First-principles data

HSE06 predicts that BaNb6O9Zn in Pmm2, no. 25 (pair arrangement: intermediate) has an electronic DOS in a window of about ±0.4 eV centered on the Fermi energy of 0.177 states/eV per atom.
SG4 predicts that a neutral He interstitial in Ti3WAl2 in P4/mmm (24-atom cell, from the pure elements) (remark: doubtful: it includes the strain energy of another functional's geometry) has an E_form of 3.38 eV.
HSE06 predicts that the (0 0 1) facet of Si6TaTi2 in C222, no. 21 (film thickness 19.6 Å) (remark: doubtful: it includes the strain energy of another functional's geometry) has a surface energy γ of 2.25 J/m^2.
LDA gives SbSnTe3 in P2_1/m, no. 11 an electronic DOS in a window of about ±0.4 eV centered on the Fermi energy of 0.433 states/eV per atom.